HSE06 gives the magnesium-vacancy pair (Mg_Si–Va_O) in low quartz (SiO2) (charge +1, spin 1/2, about C1 symmetry, nucleus: O with 2 Si at 1.60 to 1.63 Å, 2.51 Å from the atom with the most spin) (remark: HSE06, which gave the structure, may spread the hole too far) a ¹⁷O HFC principal value A_ii (lowest in magnitude) of 7.77 MHz, a ¹⁷O A-tensor eigenvalue of intermediate magnitude of 7.92 MHz, a ¹⁷O A-tensor eigenvalue of largest magnitude of -25.2 MHz and a core-polarisation term of the isotropic ¹⁷O HFCC of 8.98 MHz.
HSE06 predicts that the fluorine-vacancy pair (F_O–Va_O) in monoclinic HfO2 [P21/c, #14] (charge -2, spin 1/2, on the O site with 4 Hf at a mean 2.20 Å and the O site with 3 Hf at a mean 2.08 Å, about C1 symmetry, nucleus: O with 4 Hf at 2.10 to 2.26 Å, 2.2 Å from the atom with the most spin) has a ¹⁷O HFC principal value A_ii (lowest in magnitude) of -0.20 MHz, a ¹⁷O A-tensor eigenvalue of intermediate magnitude of -1.02 MHz, a ¹⁷O A-tensor eigenvalue of largest magnitude of -8.38 MHz and a core-polarisation term of the isotropic ¹⁷O HFCC of 1.72 MHz.
HSE06 predicts that F on O's site next to interstitial H in α-Al2O3 [R-3c] (charge -1, spin 1/2, about C1 symmetry, nucleus: O with 4 Al at 1.79 to 2.06 Å, 1.88 Å from the atom with the most spin) (remark: this charge is never the stable one) has a ¹⁷O HFC principal value A_ii (lowest in magnitude) of -181 MHz, a ¹⁷O A-tensor eigenvalue of intermediate magnitude of -182 MHz, a ¹⁷O A-tensor eigenvalue of largest magnitude of -219 MHz and a core-polarisation term of the isotropic ¹⁷O HFCC of 6.79 MHz.